Crystal	Symmetry	Case	Functional	Remark	Result
diffusion of the pair of substitutional C and a vacancy on Si sites along the (103)[010] symmetric tilt grain boundary in C11b WSi2	-	-	r2SCAN meta-GGA	not checked against measurements	migration barrier (along [010]) 2.23 eV; migration barrier (along [-301]) 3.41 eV; migration barrier in the easiest direction minus the bulk's 0.50 eV; migration barrier in the easiest direction minus the bulk's, plus the segregation energy -2.12 eV
diffusion of the pair of substitutional Cl and a vacancy on Ti sites along the (011) twin boundary in C54 TiSi2	-	with a the shortest axis and c the longest	RPBE	not checked against measurements; the defect's lowest form includes an antisite, and might come apart	migration barrier (along [01-1]) 2.91 eV
tantalum(III) nitride	#187	diffusion of interstitial Zn	PBEsol on r²SCAN geometries	not checked against measurements	migration barrier (within the (001) plane) 3.02 eV; upper bound on the migration barrier (in all three dimensions) 4.58 eV; solution energy at the highest saddle (against bulk Zn) 12.48 eV
niobium disilicide	#180	diffusion of interstitial Mg	optB86b-vdW on r²SCAN geometries	not checked against measurements	migration barrier (along [001]) 0.96 eV; migration barrier (in all three dimensions) 1.12 eV; solution energy at the highest saddle (against bulk Mg) 5.30 eV
molybdenum monophosphide	#187	diffusion of interstitial W	HSE06 on r²SCAN geometries	not checked against measurements; a lower path may be missing; a hybrid on so coarse a k-mesh is unreliable in a metal	migration barrier (within the (001) plane) 0.72 eV
hafnium(III) nitride	#225	diffusion of interstitial Ir	PBEsol on r²SCAN geometries	not checked against measurements	migration barrier (in all three dimensions) 1.28 eV; solution energy at the highest saddle (against bulk Ir) 10.70 eV; energy of the true interstitial above the lowest form, where it takes a host atom's site 1.00 eV; migration barrier as a true interstitial, never resting on a host atom's site 0.28 eV
ditungsten nitride	#141	diffusion of interstitial vanadium	r2SCAN meta-GGA	not checked against measurements; the host's order may not be its lowest; the ideal crystal is unstable in this method	migration barrier (along [010]) 0.18 eV; migration barrier (in all three dimensions) 0.62 eV; solution energy at the highest saddle (against bulk V) 6.33 eV
diffusion of the pair of substitutional Cu and a vacancy on Ni sites along the Σ9 (221)[1-10] symmetric tilt grain boundary in CsCl-type NiAl	-	-	r2SCAN meta-GGA	not checked against measurements; a path might leave an antisite behind; a lower path may exist	migration barrier (along [11-4]) 2.80 eV; migration barrier in the easiest direction minus the bulk's -0.63 eV; migration barrier in the easiest direction minus the bulk's, plus the segregation energy -1.21 eV
MoN	Pnma	Ta migration by the vacancy mechanism, on Mo's site, paired with a vacancy of Mo, axes b < c < a	r2SCAN meta-GGA	not checked against measurements; the perfect host can distort, which makes this less sure; a lower path may be missing; activation energies built on it missed their lab check	migration barrier (along [100]) 2.99 eV; upper bound on the migration barrier (in all three dimensions) 3.00 eV; top of the highest hop in which the guest moves (above the lowest guest-vacancy pair) 2.68 eV
copper	#225	vacancy-mediated migration of Ca, Cu-site substitutional–vacancy pair, vacancy also on the Cu site	RPBE on r²SCAN geometries	not checked against measurements	migration barrier (in all three dimensions) 0.78 eV; top of the highest hop in which the guest moves (above the lowest guest-vacancy pair) 0.78 eV; solute-vacancy binding energy (positive if they attract) 0.64 eV
divanadium nitride	#162	vacancy-mediated migration of Y, V-site substitutional–vacancy pair, vacancy also on the V site	RPBE on r²SCAN geometries	not checked against measurements; activation energies built on it missed their lab check	migration barrier (along [001]) 3.03 eV; upper bound on the migration barrier (in all three dimensions) 3.17 eV; top of the highest hop in which the guest moves (above the lowest guest-vacancy pair) 1.52 eV
dipalladium silicide	#189	vacancy-mediated migration of Al, Pd-site substitutional–vacancy pair, vacancy also on the Pd site	r2SCAN meta-GGA	not checked against measurements; activation energies built on it missed their lab check	migration barrier (within the (001) plane) 1.04 eV; upper bound on the migration barrier (in all three dimensions) 1.41 eV; top of the highest hop in which the guest moves (above the lowest guest-vacancy pair) 0.37 eV
metallic silver	#225	vacancy-mediated migration of Bi, Ag-site substitutional–vacancy pair, vacancy also on the Ag site	r2SCAN meta-GGA	not checked against measurements	migration barrier (in all three dimensions) 0.64 eV; top of the highest hop in which the guest moves (above the lowest guest-vacancy pair) 0.44 eV; solute-vacancy binding energy (positive if they attract) 0.26 eV
ZrB2	P6/mmm	Ga migration by the interstitial mechanism	PBEsol on r²SCAN geometries	not checked against measurements; a lower path may be missing	migration barrier (in all three dimensions) 4.37 eV
CoSi2	Fm-3m	Re migration by the interstitial mechanism	optB86b-vdW on r²SCAN geometries	not checked against measurements	migration barrier (in all three dimensions) 2.87 eV; solution energy at the highest saddle (against bulk Re) 3.51 eV
AlSc	#221	vacancy-mediated migration of Ru, starting from an Ru_Sc–V_Sc pair, whose minimum-energy arrangement puts Ru on the Al sublattice	RPBE on r²SCAN geometries	not checked against measurements; the whole cell distorts, so it may depend on the cell's size; an upper bound; activation energies built on it missed their lab check	migration barrier (in all three dimensions) 1.28 eV; top of the highest hop in which the guest moves (above the lowest guest-vacancy pair) 1.12 eV